Formula, Space group, Theory, Result
Na3LiZr3Se8, R-3m, DFT-r2SCAN, E_hull 57 meV/atom; cohesive energy 4.31 eV per atom; ρ 4.47 g/cc
SrMg4Sn3, P4/mmm, DFT-r2SCAN, free-carrier plasma frequency 1.41 eV; root mean square (RMS) electron velocity on the Fermi surface 4.31 ×10⁵ m/s; ρ0λ product 111 ×10⁻¹⁶ Ω m²; lowest plasma frequency ωp 1.36 eV; largest principal value of ωp 1.44 eV; ρλ product along the best axis 107 ×10⁻¹⁶ Ω m²